Calculated properties

1. amorphous HfO2 surface with an OH density of 6.7 nm⁻², reaction O-H* + Hf(MeCp)2Me(OMe) → O-Hf(MeCp)2(OMe)* + CH4 (Hf(MeCp)2Me(OMe) = methoxo(methyl)bis(methylcyclopentadienyl)hafnium) at a full inhibitor layer of ethanol (bound by EtOH + OH* → C2H5O* + H2O; 5.9 per nm²), less one molecule per cell,, lateral cell area 1.19 nm², under 10 Pa of gas: transition-state theory on optB88-vdW//r²SCAN+rVV10 (remark: not checked against measurements; a spectator ligand has slipped on or left its metal; one patch of a glass that a learned potential made; with estimated vibrations) Arrhenius activation energy of the surface reaction starting from the adsorbed state at 250 °C 2.39 eV, log k (base 10, k in s⁻¹) for the surface reaction from the adsorbed state at 250 °C -13.0, log10 k_r (reverse reaction, k_r in s⁻¹) at 250 °C -4.8, log10 γ (γ = reaction probability per collision) at 250 °C -21.0